Ca2Zn6Si3 [P31m, no. 157]; PBEsol; DOS near EF (about ±0.4 eV) 0.239 states/eV per atom
Nb3Mo3PbSi [R3, no. 146]; r2SCAN+SOC; calculated bandgap 0.00 eV
Ge4Si11C [Pm, no. 6], neutral Si-site vacancy (V_{Si}) (site 8 of 11), 32-atom cell; r2SCAN; DOS near EF (about ±0.4 eV) 0.138 states/eV per atom
MgScNi4 [F-43m, no. 216], Ni-site Zn (Zn_{Ni}), 1 in 16; PBEsol; DOS near EF (about ±0.4 eV) 0.770 states/eV per atom
MgGa2SnAs4 [I-42m, no. 121], Ga-site Ge (Ge_{Ga}), 1 in 8; vdW-DF-cx (remark: doubtful: it includes the strain energy of another functional's geometry); ΔE_sub 1.03 eV
SrMg5In2 (010) [Immm, no. 71], 4.3 Å film; r2SCAN (remark: doubtful); DOS near EF (about ±0.2 eV) 0.672 states/eV per atom
RbNaMg2Bi2 [P4mm, no. 99], Mg-site Li (Li_{Mg}), 1 in 8; r2SCAN; cell parameter a 4.779 Å; c 8.866 Å; average distance from the impurity site to the 4 nearest atoms 2.980 Å; atomic volume change ΔΩ/Ω0 -0.317 %
Ta3Sn [Pm-3n, no. 223], Ta-site Ni (Ni_{Ta}), 1 in 24; r2SCAN+rVV10; DOS near EF (about ±0.4 eV) 0.774 states/eV per atom
NbV2 [Fd-3m, no. 227], neutral Nb-site vacancy (v_{Nb}), 24-atom cell; r2SCAN+SOC (remark: doubtful: the average over energy may be far from the value at the Fermi level itself, and can even change the other way); DOS near EF (about ±0.4 eV) 1.243 states/eV per atom
ScZrP2 [P4/mmm], (110) surface, 7.9 Å film; HSE06; DOS near EF (about ±0.2 eV) 0.212 states/eV per atom
RbCoBiCl6 (11-20) [P312, no. 149], 10.0 Å film; r2SCAN+rVV10; maximum atom-resolved spin moment 2.641 μB
Sc3CoAg2 [Cmmm]; PBEsol; formation energy from the elements -0.31 eV/atom
Sr8TeSe3H8 [C2/m]; HSE06; volumetric mass density 4.267 g/cm^3; mean nearest-neighbour (NN) spacing 2.628 Å; cell parameter a 11.36 Å; unit cell dimension b 11.36 Å; c 7.066 Å; β (conventional cell) 113.6 deg
Ca3Zn2As4 (010) [C2/m, no. 12], 6.2 Å film; r2SCAN+SOC; conduction band minimum below the vacuum level 3.50 eV
MgLaPt4Al2 [R-3m, no. 166], Al-site Ga (Ga_{Al}), 1 in 8; r2SCAN; ΔE_sub 0.68 eV
HfCo6As4 [P-6m2, no. 187], neutral interstitial O atom (O_{i}), 33-atom cell; HSEsol; DOS near EF (about ±0.4 eV) 0.444 states/eV per atom
La14AlSn [P4/mmm, no. 123]; r2SCAN+SOC; DOS near EF (about ±0.4 eV) 1.280 states/eV per atom
MoFeGa [P-62m, no. 189], Mo-site Ti (Ti_{Mo}), 1 in 9; r2SCAN (remark: doubtful: the average over energy may be far from the value at the Fermi level itself, and can even change the other way); DOS near EF (about ±0.4 eV) 0.464 states/eV per atom
TiTa2Ge6, (001) film, about 14 Å thick ({0001} on the underlying hexagonal axes), with Zr for the outermost Ta; HSE06; work function φ 3.53 eV
TiNbMo4 (010) [Cmmm, no. 65], 14.3 Å film; r2SCAN+SOC (remark: doubtful); DOS near EF (about ±0.2 eV) 1.120 states/eV per atom
PdTeO3 [P2_1/m, no. 11]; PBEsol; mh* (harmonic average over directions) 1.484 mₑ
Mn5Ge [Cmmm, no. 65]; PBEsol (remark: doubtful); formation energy from the elements -0.10 eV/atom
SnSi8C [Cm], (010) surface, 7.4 Å film; r2SCAN; work function φ 4.96 eV
Sc3URe8 [P3m1, no. 156]; MACE-MPA-0 (machine-learned potential); incompressibility 247 GPa
KRb2TiCl6 [R-3, no. 148]; r2SCAN+D3(BJ)-ATM; maximum atom-resolved spin moment 0.877 μB
SrIrZnO5 [C2/c, no. 15], neutral Zn-site vacancy (V_{Zn}), 32-atom cell; r2SCAN; average displacement of first-nearest-neighbor atoms away from the defect site 0.073 Å; maximum host-atom displacement 0.457 Å
Ca4Cu3Zn [Pmm2]; rev-vdW-DF2; DOS near EF (about ±0.4 eV) 0.610 states/eV per atom
MnFeSi2 [P4/mmm, no. 123], neutral Si-site vacancy (V_{Si}), 32-atom cell; r2SCAN (remark: doubtful: the cells may be in different spin or electronic states, so their differences needn't come from the stated change); DOS near EF (about ±0.4 eV) 0.385 states/eV per atom; total spin magnetic moment of the cell 8.475 μB
YScSn [P4/nmm, no. 129], neutral Sc-on-Sn antisite defect (Sc_{Sn}), 24-atom cell; r2SCAN; average displacement of first-nearest-neighbor atoms away from the defect site 0.059 Å; maximum host-atom displacement 0.101 Å
Mg2AgGeTe4 [I-42m], neutral Mg interstitial, 32-atom cell; r2SCAN; maximum host-atom displacement 3.016 Å
LaIrAl [Pnma, no. 62]; PBEsol; min. optical phonon freq. at Γ (imag. as negative) 60.07 1/cm
δ′-NbN, N-site F (F_{N}), 25% F; HSE06; DOS near EF (about ±0.4 eV) 0.432 states/eV per atom